compound	system	theory	remark	s contribution to the local spin moment in the PAW sphere [electrons]
low-density a-InGaZnO4 (ρ = 5.53 g/cm³)	H atom (neighbours Zn at 1.69 Å (which has 4 O), In at 2.43 Å (4 O); nearest O at 2.27 and 2.60 Å) with the most spin in its sphere at interstitial H (charge 0; as H on metal; nearest metals Zn at 1.7 Å, In at 2.4 Å, Zn at 2.7 Å, Zn at 3.0 Å and Zn at 3.8 Å)	DFT (r2SCAN)	a learned potential made the glass; the structure isn't a minimum in HSE06; this form is never the stable one in HSE06	0.215